DFT results

C-site vacancy close to the SiO2/4H-SiC interface, model 3 with SiO2 on both polar faces, 4H-SiC(000-1) C face against SiO2, interface 2, 0.7 Å into the 4H-SiC, 4 Si nearest neighbours by TASK (remark: one site in one model; a metastable level in HSE06; the same calculation in HSE06 missed its lab check) → ε(-1/-2) − E_VBM, 4H-SiC 2.72 eV
undercoordinated C site (three Si neighbors, one dangling bond) to which F has been added near the boundary between Al2O3 and 4H-SiC(0001), 1.0 Å deep in 4H-SiC, interface 2, C-face (000-1) 4H-SiC/Al2O3 by TASK (remark: one site in one model; a lower structure may be missing; the passivant doesn't stay bonded at the defect; the defect moves or rebonds away from this site; its depth differs with its charge; the same calculation in HSE06 missed its lab check) → ε(0/-1) − E_VBM, 4H-SiC 0.30 eV